crystal & symmetry & system & functional & mean atomic volume [Å³/atom] \\
\hline
trigonal gallium aluminum nitride Ga5AlN6 & P3m1 & - & PBEsol & 11 \\
monoclinic copper mercury zinc oxide CuHgZnO3 & Cm & at 8 GPa & PET-OMat-S (machine-learned potential) & 11 \\
rhombohedral AlAsGaSb & R3m & +2% biaxial strain in the (0001) plane & PET-OMat-S (machine-learned potential) & 28 \\
monoclinic CO4Si & P2_1 & +1.6% biaxial strain in the (010) plane & r2SCAN & 11 \\